- bare GaAs(111)B-(2×2), neutral O atom on As's site, lateral cell area of 1.66 nm²: HSE06-D3(BJ)//r²SCAN+rVV10 (remark: r2SCAN+rVV10 missed its lab check; includes a rearrangement of the surface; the dopant has lost some of that site's bonds) segregation energy E(adatom) − E(L5) -0.24 eV, segregation energy from the fifth atomic layer to an adatom-bearing site in the top atomic layer (negative if favorable) -0.59 eV
- InP(110) slab, initially bare, with Br surface coverage of 2.7 atoms per square nanometre, reaction 1/2 Br2(g) → Br(surface), A = 1.47 nm² per surface cell: HSE06//r²SCAN+rVV10 (remark: r2SCAN+rVV10 missed its lab check on metals; a rebuilt layer, which a real surface needn't reach) ΔE_r averaged over coverage from 0 to this value -1.56 eV, mean differential reaction energy over the coverage step from 1.4 per nm² to this coverage -1.88 eV
- thermal ALD cycle Ru(dmbd)(CO)3 / purge / HCHO / purge for Ru on Ru(0001), doses: 10 Pa for 2 s then 100 Pa for 10 s, with 5 s purges, dmbd: 2,3-dimethylbutadiene: a mean-field microkinetic model on optB88-vdW//rev-vdW-DF2 (worse than guessing on published processes) (remark: this model missed its lab check; the model has no sink for the precursor's carbon, so any that stays limits growth; no growth of Ru, with solid C favoured; that may be false, as this functional puts deposition too far uphill) net growth per cycle (GPC) of Ru at 300 °C 0.093 atoms/nm²
- Ta2AlC in P63/mmc, interstitial Ge: optB86b-vdW on r²SCAN geometries (remark: not checked against measurements) solution energy of Ge relative to bulk Ge 2.26 eV
- fragmentation of surface-bound Mo(cyclo[CCHCHCHCHCH])(C6H6) into Mo(C6H6) and cyclo[CCHCHCHCHCH] adsorbates on silicon-terminated Mo5Si3(110): RPBE//rev-vdW-DF2 (remark: this method puts whole depositions too far uphill) ΔE of reaction with adsorbates at infinite separation -0.71 eV
- B4 zinc monoxide, nitrogen–silicon complex (N_O–Si_Zn), charge +1, Cs symmetry, local vibrational mode: the 5th highest of 10: r²SCAN (remark: its lab check passed, but had no case like this; may lie within the host's longitudinal optical band) mode frequency (harmonic) 593 1/cm, harmonic LVM frequency ω with ³⁰Si instead of ²⁸Si as the defect Si atom 593 1/cm
- F dopant at the O site of amorphous In-Ga-O with cation ratio In:Ga = 1:5, site: O, original bonds: O–Ga 1.84 Å, O–Ga 1.90 Å, O–Ga 1.98 Å: DD-PBE0 (remark: a learned potential made the glass; not checked against measurements; one site in one model) Fermi level, counted upwards from the conduction band minimum, at which the ion takes two electrons and parts into a neutral O vacancy and a distant ion (charge +1) 0.01 eV
- MgO in Fm-3m, Mn on Mg's site, net spin 3 μB at charge +2 and 4 μB at charge +1: r²SCAN (remark: such energies were too low in their lab check) E_em^vert (e⁻ capture, initial q = +2) 2.71 eV, vertical electron photoionization energy of the defect in charge state +1 5.68 eV, vertical excitation energy from the VBM to the defect level, initial charge state +2 2.98 eV
- hexagonal gallium mononitride, beryllium–beryllium complex (Be_Ga–Be_i), charge +1, Cs symmetry, local vibrational mode: the 5th highest of 10, mostly of atoms other than the defect's Be and Be, in a phonon gap: r²SCAN KE(N)/KE(mode) for N at 1.77 Å from defect Be (higher ratio of 2 such atoms) 0.37, proportion of the vibrational mode's kinetic energy carried by an N neighbour 1.77 Å away from the Be of the defect (lesser share of 2 such neighbours) 0.36, fraction of the mode's kinetic energy on the defect Be atom that is closer to its nearest N 0.09, fraction of the mode's kinetic energy on one N atom 1.68 Å from the defect Be atom 0.03, fraction of the mode's kinetic energy on one N atom 1.79 Å from the defect Be atom 0.02
- cubic Y2O3 in Ia-3, interstitial H, net spin 0 μB at charge +1 and 1 μB at charge 0: DD-r²SCAN (remark: one charge is never the lowest (negative U); such values missed their lab check) Franck–Condon energy E_FC in final charge state +1, from the ground-state geometry of initial charge state 0 1.43 eV, Huang–Rhys factor in charge state +1, starting from the geometry of charge state 0 38, effective phonon energy at charge +1, +1/0 configuration coordinate 34 meV, effective phonon energy at charge 0, +1/0 configuration coordinate 34 meV
- O transfer to the surface (WOCl4* → WCl4* + O*) on the Si-terminated (112) slab of tetragonal WSi2 with a preadsorbed I layer of 5.6 atoms nm⁻², lateral cell area: 1.24 nm²: r²SCAN+rVV10//rev-vdW-DF2 (remark: the same calculation in rev-vdW-DF2 missed its lab check on clean surfaces' barriers; the surface itself rearranges; the layer rearranges into a higher form than its reference, and a lower one may exist; the layer has a lower arrangement that the search missed; the barrier may be too high, as the path starts above the reactants' lowest state; may include a further rebuilding of the surface) activation barrier relative to the adsorbed reactant 1.41 eV
- dipalladium silicide (Pd2Si) in No. 189, platinum-on-palladium substitution, most favorable crystallographically distinct site, rich conditions limited only by the pure elements or spontaneous vacancies, no other intermetallics or compounds included: optB86b-vdW on r²SCAN geometries (remark: not checked against measurements) Pt impurity formation energy in the Pd-rich limit, referenced to bulk Pt -0.08 eV, Pt impurity formation energy in the Si-rich limit, referenced to bulk Pt -1.09 eV
- an extra Y atom in amorphous Zr41Si11N48, relaxed from the largest voids, mean over sites: r²SCAN (remark: a learned potential made the glass) Bader partial charge of yttrium at the transition state of the lowest-activation-energy hop 1.81 e, V_Bader(Y) at the lowest-barrier saddle point 14.7 Å³, magnetic moment of Y at the easiest hop's saddle 0.1 Bohr magnetons, minimum Y–neighbour separation at the saddle point of the most facile hop 2.23 angstrom
- gallium(III) antimonide (GaSb) in No. 216, sheared along [1-10] on (111), cell otherwise free to relax: r²SCAN minimum eigenvalue of the acoustic tensor at 24.5% shear strain 3.0 GPa
- a-InGaZnO (In:Ga:Zn = 2:1:2), O atom (bonded to 1 In, 1 Ga and 1 Zn; 2.54 Å from the defect) at interstitial H (charge +1; as a hydroxyl; nearest metals Zn at 2.5 Å, Zn at 2.5 Å, Ga at 2.5 Å, In at 2.7 Å and In at 3.2 Å): LAK on r²SCAN geometries (remark: such values missed their lab check; a learned potential made the glass) C_Q (e²qQ/h) of ¹⁷O 5.93 MHz
- c-indium sesquioxide, fluorine in an interstitial position, charge -1, C3 symmetry, local vibrational mode: the 2nd highest of 2, mostly of atoms other than the defect's F, 2-fold degenerate, in a phonon gap: r²SCAN (remark: its lab check passed, but had no case like this; less sure, as it changed much in a smaller cell; may lie within the host's longitudinal optical band) mode frequency (harmonic) 270 1/cm
- iridium monosilicide (IrSi) in No. 62, magnesium-on-silicon substitution: r²SCAN q_Bader(Mg) 1.60 e, atomic magnetic moment of magnesium 0 Bohr magnetons, V_rel 4.2 Å³, nearest Mg–Ir separation 2.59 angstrom, nearest Mg–Si separation 2.74 angstrom
- gas-phase dissociative electron attachment e⁻ + SeMe(OSiMe3) → SeMe + OSiMe3⁻: ωB97M-V//ωB97X-D3(BJ) (remark: not checked against measurements) thermodynamic threshold energy at 0 K -0.14 eV
- Si(NH2)2(OH)-OSiH3 + H2F3⁻ reaction in water (Si–O cleavage, silicon oxynitride cluster model), 3 additional explicit water molecules, 1 M etchant, associative mechanism: ωB97M-V/SMD//B3LYP-D4 (remark: this method missed its lab check) Gibbs free energy of the reactant complex relative to the separated reactants at 25 °C 4.0 kJ/mol, free energy of the Si–F bond-forming transition state TS1 relative to the isolated reactants at 25 °C 28.3 kJ/mol, Gibbs free energy at 25 °C of adduct intermediate Int1 referenced to the infinitely separated reactants -42.2 kJ/mol, free energy of the hydrogen-transfer transition state TS2 with respect to the isolated reactants at 25 °C -7.9 kJ/mol, second-intermediate free energy referenced to the free reactants (adduct, 25 °C) -35.6 kJ/mol, ΔG(TS3, Si–F formation) vs. separated reactants at 25 °C -17.2 kJ/mol
- a-InGaZnO (In:Ga:Zn = 1:3:6), Ga atom (bonded to 4 O; 3.73 Å from the defect) at an O vacancy holding one H (charge +1; as H on metal; the missing O was bonded to 1 Ga and 3 Zn; nearest metals Ga at 1.7 Å, Zn at 2.0 Å, Zn at 2.1 Å, Zn at 2.6 Å and Zn at 3.4 Å): r²SCAN (remark: not checked against measurements; a learned potential made the glass; without the cell's charged background, about 0.2 eV higher per unit of positive charge; with the core hole its sign may differ) initial-state chemical shift of the Ga 1s binding energy from its mean in the defect-free film 0.14 eV, initial-state contribution to the Ga 1s binding energy shift, referenced to the same atom with no defect present 0.10 eV
- a-InGaZnO (In:Ga:Zn = 10:1:1), O atom (bonded to 4 In; 2.88 Å from the defect) at an O vacancy holding two H (charge +2; as one H on metal and a hydroxyl; the missing O was bonded to 2 In and 1 Ga; nearest metals Ga at 1.8 Å, In at 2.0 Å, In at 2.3 Å, In at 3.2 Å and In at 3.5 Å): LAK on r²SCAN geometries (remark: such values missed their lab check; a learned potential made the glass; the sign means little, as η is near 1) C_Q (e²qQ/h) of ¹⁷O 2.11 MHz
- chlorine-terminated Si(001)-2×1 surface, in-plane strain −3.0% (positive = tensile), reaction Ge (second layer) + Si (top layer) → Ge (top layer) + Si (second layer) (direct exchange between the top two layers; the two bonded atoms swap places directly, with no adatom or vacancy to help), lateral cell area of 2.22 nm²: HSE06-D3(BJ)//r²SCAN+rVV10 (remark: not checked against measurements; a structure isn't fully relaxed) E_a, largest rise from a local minimum to a saddle point 3.46 eV, barrier of the reverse reaction, largest rise from a local minimum to a saddle point 3.13 eV
- 4H-carborundum in No. 186, pair made of a vanadium-on-silicon substitution and a vacant carbon site, on the hexagonal site of C and the quasi-cubic site of Si, magnetic moment 1 μB at charge +2 and 2 μB at charge +1, metastable configuration at charge +1: HSE06 (remark: such values missed their lab check) full width at half maximum of the emission band at 0 K for electron capture at charge +2 0.38 eV
- cubic La2O3 in Ia-3, Pt on La's site, on the 24d site with 6 O neighbours at a mean 2.45 Å, in the growth that favours it most, with chemical potentials relative to the elements of -0.49 eV for Pt and -7.53 eV for La: r²SCAN with HSE06 band edges (remark: not checked against measurements) E_f(q = +4, E_F = E_VBM) -1.89 eV, E_f(q = +3, E_F = E_VBM) -1.64 eV, E_f(q = +2, E_F = E_VBM) -0.82 eV, E_f(q = +1, E_F = E_VBM) 0.62 eV, E_f(q = 0, E_F = E_VBM) 2.47 eV, E_f(q = -1, E_F = E_VBM) 4.55 eV